First-principles data

ilmenite-type ZnTiO3 in R-3, -1% uniaxial strain along [0001] by r2SCAN meta-GGA => calculated Eg (direct) 3.497 eV; vs experiment: unstrained ZnTiO3 (R-3): band gap = 3.06 eV
Mg₂Sc₂Ti in #139 by BLYP => density of states within about 0.2 eV of the Fermi energy 0.885 states/eV per atom
Pd7Al3 in C2/m, -2.4% biaxial strain in the (010) plane by DFT (PBEsol) => density of states within about 0.2 eV of the Fermi energy 0.307 states/eV per atom, strain energy per atom 12.44 meV/atom, average in-plane normal stress (+ tensile, − compressive) -6.146 GPa
LiNbSe₃ in #148 by vdW-DF-C09 => lowest zone-center optical phonon frequency (negative if imaginary) 75.25 cm-1